{"formula": "HfSHBr", "sg": "R3m", "xc": "rev-vdW-DF2", "volume per atom [Å³ per atom]": 17.5}
{"formula": "cubic Cu4 In1 Pd1", "sg": "F-43m", "xc": "r2SCAN", "DOS within ~0.4 eV of E_F [states/eV per atom]": 0.343}
{"formula": "Ba1 Ga3 Pt1", "case": "(100) slab, thickness ~11 Å, Al replacing the outermost Ga atoms", "xc": "HSE06", "DOS within ~0.2 eV of E_F [states/eV per atom]": 0.514}
{"formula": "tetragonal La1 O6 Sn1 Ti1", "sg": "I-4", "xc": "r2SCAN", "formation energy [eV/atom]": -2.62}